Simulation summary

hfac (hexafluoroacetylacetonate) H-loss step Rh(hfac)(CO)$_{2}$* → Rh(CF$_{3}$C(O)CC(CF$_{3}$)O)(CO)$_{2}$* + H* on Rh(211) precovered with 5.6 Al per nm², 1.78 nm² cell, hfac: hexafluoroacetylacetonate | r²SCAN+rVV10//rev-vdW-DF2 (remark: the same calculation in rev-vdW-DF2 missed its lab check on clean surfaces' barriers; the barrier may be too low, as DFT didn't follow the whole path; the slab's lower magnetic state isn't used) | energy of the transition state relative to the gas-phase reactant -3.99 eV